We ran HSE06 on monoclinic Al3GaN2SbAs (#8) (remark: doubtful: it includes the strain energy of another functional's geometry) and found that its energy of mixing from GaAl3N2Sb2 and GaAl3N2As2 in the Cmm2 structure is 58.71 meV/atom.

When monoclinic Al6Ga2N4SbAs3 (#8) is calculated with PET-OMat-S (machine-learned potential) (remark: doubtful: the cell and its end members may not have kept one structure), the energy of mixing from GaAl3N2Sb2 and GaAl3N2As2 in the Cmm2 structure is 37.55 meV/atom.